Relaxed structures from a DFT study of a regular Si-O bond near the interface of SiO2 on the polar faces of Al0.25Ga0.75N

They can include metastable forms and reference structures, such as a clean host or a free molecule. Learned potentials proposed many of the starting structures, and made any amorphous part.

A reaction's end (Al20Ga59H8N75O74Si33), relaxed in HSE06:
269
Lattice="11.4786 0 0 -0.4415 11.4701 0 0.8757 -0.6175 24.9292" pbc="T T T"
N 8.499 7.178 0.511
N 2.315 8.834 0.46
N 4.647 11.074 0.578
N 9.432 4.155 0.678
N 6.261 4.896 0.738
N 3.322 5.716 0.712
N 0.183 6.434 0.715
N 5.432 7.953 0.687
N 1.068 3.391 0.849
N 1.907 0.416 0.891
N 10.405 1.132 0.926
N 7.259 1.912 0.857
N 4.168 2.693 0.941
N 10.774 9.559 0.851
N 7.809 10.345 0.863
Ga 8.056 5.398 1.249
Ga 10.322 7.708 1.235
Ga 4.115 9.317 1.215
Ga 6.813 0.098 1.345
Ga 3.777 0.851 1.31
Ga 11.185 4.69 1.343
Ga 1.948 7.028 1.266
Ga 7.238 8.529 1.309
Al 1.075 10.065 1.285
Ga 9.048 2.392 1.403
Ga 2.825 3.971 1.416
Al 5.048 6.182 1.364
Al 9.521 10.859 1.441
Al 0.623 1.658 1.464
Ga 5.942 3.173 1.489
N 8.098 5.444 3.23
N 2.031 7.015 3.242
N 10.337 7.72 3.209
N 4.165 9.235 3.212
N 1.159 9.983 3.196
N 6.832 0.096 3.293
N 3.785 0.858 3.279
N 0.683 1.648 3.322
N 9.037 2.406 3.343
N 2.868 3.998 3.348
N 11.23 4.689 3.284
N 5.066 6.221 3.263
N 7.22 8.487 3.25
N 9.511 10.798 3.308
N 5.971 3.204 3.396
Al 5.485 7.992 3.847
Ga 2.01 0.328 3.864
Ga 10.388 1.126 3.928
Ga 4.186 2.657 3.931
Ga 1.095 3.438 3.941
Ga 9.456 4.207 3.921
Al 6.385 4.972 3.897
Al 3.321 5.752 3.889
Ga 0.231 6.481 3.865
Ga 8.578 7.217 3.874
Al 2.446 8.761 3.869
Ga 10.847 9.501 3.857
Ga 7.725 10.282 3.893
Ga 4.636 11.027 3.908
Ga 7.276 1.878 3.957
N 2.027 0.338 5.805
N 6.422 4.958 5.786
N 3.314 5.76 5.785
N 0.287 6.452 5.834
N 8.623 7.233 5.823
N 5.51 8.024 5.753
N 2.497 8.741 5.787
N 10.871 9.511 5.803
N 7.724 10.312 5.842
N 10.414 1.114 5.86
N 7.29 1.84 5.889
N 4.207 2.651 5.867
N 1.086 3.445 5.871
N 9.536 4.209 5.866
N 4.694 11.013 5.868
Ga 2.878 3.963 6.431
Al 11.28 4.704 6.441
Ga 5.103 6.23 6.44
Al 2.026 6.995 6.413
Ga 10.407 7.736 6.434
Ga 7.286 8.51 6.44
Al 4.236 9.256 6.418
Ga 1.16 10.03 6.445
Ga 9.53 10.781 6.433
Al 6.873 0.086 6.455
Ga 3.787 0.842 6.455
Ga 0.717 1.62 6.462
Ga 9.078 2.393 6.457
Ga 5.993 3.178 6.471
Ga 8.17 5.452 6.493
N 6.915 0.1 8.345
N 11.299 4.687 8.326
N 2.057 6.991 8.323
N 4.312 9.229 8.321
N 3.786 0.883 8.399
N 0.783 1.582 8.406
N 9.102 2.374 8.381
N 5.99 3.203 8.428
N 2.937 3.93 8.36
N 8.146 5.419 8.449
N 5.18 6.205 8.405
N 10.412 7.754 8.374
N 7.295 8.478 8.392
N 1.202 10.088 8.404
N 9.567 10.767 8.368
Al 4.23 2.669 8.911
Ga 0.261 6.474 8.947
Al 2.083 0.355 9.05
Ga 10.453 1.096 8.963
Ga 7.332 1.888 9.02
Ga 1.16 3.414 8.99
Ga 9.543 4.156 9.006
Ga 3.398 5.7 8.993
Ga 8.655 7.214 9.033
Al 5.58 7.957 8.99
Ga 2.53 8.787 8.95
Ga 10.911 9.524 9.037
Ga 7.794 10.273 8.979
Ga 4.706 11.059 8.958
Al 6.423 4.932 9.104
N 4.208 2.708 10.744
N 10.485 1.111 10.87
N 1.143 3.384 10.918
N 9.575 4.085 10.924
N 0.33 6.52 10.886
N 5.59 7.952 10.879
N 2.601 8.746 10.92
N 7.862 10.251 10.932
N 4.728 11.053 10.897
N 2.121 0.37 11.001
N 7.391 1.881 10.992
N 3.345 5.752 10.966
N 8.696 7.189 10.977
N 10.969 9.54 10.984
N 6.41 4.899 11.085
Al 2.055 7.016 11.202
Al 4.347 9.273 11.447
Ga 3.939 0.962 11.475
Al 0.748 1.626 11.494
Al 9.171 2.336 11.532
Ga 5.927 3.04 11.547
Ga 11.337 4.699 11.526
Ga 7.365 8.461 11.466
Ga 9.627 10.81 11.496
Ga 6.956 0.082 11.563
Ga 2.899 3.918 11.59
Ga 8.266 5.365 11.596
Ga 10.474 7.747 11.695
Ga 1.275 10.016 11.653
Ga 5.082 6.226 11.762
O 5.069 1.873 13.008
H 2.987 3.897 13.112
O 4.728 9.355 13.11
O 0.549 1.536 13.202
O 9.375 1.987 13.215
H 10.412 7.897 13.228
O 11.327 5.18 13.271
O 6.701 11.139 13.319
O 8.633 5.268 13.356
O 1.442 9.517 13.411
O 7.177 8.556 13.483
O 9.852 11.049 13.5
O 4.948 6.309 13.632
Si 10.612 1.231 13.883
H 6.942 7.693 13.862
Si 6.054 9.801 13.872
H 10.394 10.38 13.943
Si 10.015 5.232 14.183
Si 5.059 2.235 14.614
O 6.232 3.376 14.742
O 3.132 7.854 14.735
Si 2.34 9.276 14.724
O 3.271 10.593 14.947
Si 4.021 6.515 14.961
O 3.595 2.751 15.07
O 10.064 3.968 15.188
O 2.952 5.293 15.168
O 9.968 6.522 15.202
O 5.767 9.913 15.447
O 10.746 1.468 15.471
O 5.418 0.978 15.564
O 1.066 3.402 15.753
Si 2.624 3.831 15.792
O 7.599 5.546 15.834
Si 4.547 10.919 15.87
Si 11.008 2.987 16.029
Si 6.956 4.045 16.035
O 1.448 9.235 16.051
Si 8.79 6.588 16.289
O 4.904 6.617 16.371
O 8.356 8.157 16.479
O 7.988 2.993 16.682
O 10.545 9.666 16.712
O 5.767 4.266 17.111
Si 0.545 9.34 17.34
Si 9.086 9.336 17.33
O 2.953 3.835 17.356
O 4.202 10.618 17.395
O 8.138 10.634 17.51
O 10.46 3.019 17.566
Si 5.419 5.744 17.675
O 9.291 6.108 17.747
Si 8.894 2.901 18.026
O 0.63 7.922 18.132
O 1.036 10.534 18.346
O 6.764 6.221 18.5
Si 8.107 -0.014 18.849
O 8.652 1.494 18.758
Si 2.958 4.598 18.757
O 4.25 5.585 18.779
O 9.481 8.889 18.838
Si 4.974 -0.409 18.904
O 1.644 5.528 18.93
Si 8.26 5.693 18.929
O 6.526 -0.041 18.99
O 8.401 4.077 19.041
O 4.16 0.959 19.165
Si 1.162 7.01 19.359
O 3.044 3.409 19.842
O 4.14 9.801 19.846
Si 1.338 -0.426 19.891
O 2.439 7.738 20.029
O 1.831 1.095 20.178
Si 3.286 1.854 20.189
Si 9.584 9.809 20.175
O 8.268 10.733 20.175
O 8.752 6.37 20.303
O 10.82 10.845 20.268
O 11.42 6.801 20.407
Si 3.011 9.068 20.742
O 1.778 10.11 20.873
Si 9.988 7.069 21.079
O 9.729 8.659 21.282
O 4.166 1.905 21.549
O 5.783 -0.197 22.052
O 3.535 8.654 22.224
Si 5.182 1.188 22.572
O 9.996 6.449 22.591
O 5.375 4.266 23.187
O 6.096 8.664 23.151
O 6.371 1.983 23.339
O 11.469 4.298 23.265
O 2.768 4.71 23.346
O 1.522 7.313 23.298
O 10.235 1.915 23.378
O 8.779 4.076 23.39
O 7.363 6.264 23.421
O 1.569 0.865 23.517
Ga 6.017 10.414 23.488
O 8.211 -0.559 23.571
O 4.647 6.653 23.561
O 8.675 8.335 23.639
Si 2.681 8.364 23.586
O 10.338 10.336 23.62
O 4.142 0.614 23.75
Ga 7.012 3.736 23.712
Ga 1.199 5.56 23.689
Si 8.908 6.752 23.73
O 1.996 9.85 23.737
Si 10.22 3.459 23.791
Si 4.215 5.101 23.841
Si 6.128 7.27 23.843
Ga 11.3 0.579 23.876
Si 8.867 9.866 24.027
Si 2.726 -0.068 24.069
H 8.112 1.261 24.763
H 1.967 2.75 24.755
H 11.601 9.038 24.761
H 5.153 2.104 24.857
